Pr4YAu2Bi [I4/mcm] by r2SCAN+rVV10 -> density 8.91 g/cm³, energy above competing phases 12 meV/atom, states at Fermi level 0.62 per eV per atom
Sc2Ta2W3Re2 [I4/mmm] by r2SCAN+rVV10 -> density 14.56 g/cm³, energy above competing phases 45 meV/atom, cohesive energy 7.55 eV/atom, states at Fermi level 0.34 per eV per atom
Li8Hf7N12 [#12] by r2SCAN -> density 8.61 g/cm³, cohesive energy 5.80 eV/atom
ReSb5O12(SO4)4 [P1] by r2SCAN+rVV10 -> density 4.94 g/cm³, energy above competing phases 18 meV/atom, cohesive energy 4.41 eV/atom
CsNaSbClF6 [#36] by r2SCAN -> density 4.01 g/cm³, energy above competing phases 73 meV/atom, cohesive energy 3.68 eV/atom
BiScO3 [Pnma] by r2SCAN -> density 7.67 g/cm³, cohesive energy 5.50 eV/atom
gamma-CuMoO4 [P-1] by r2SCAN+U -> density 4.84 g/cm³, energy above competing phases 17 meV/atom
CsKCa6Ge2As2 [#10] by r2SCAN -> density 2.88 g/cm³, energy above competing phases 47 meV/atom, cohesive energy 3.14 eV/atom